Task: estimate the r2SCAN meta-GGA result for La4Rh4InGa [C2/m].
Answer: density of states within about 0.4 eV of the Fermi energy 0.696 states/eV per atom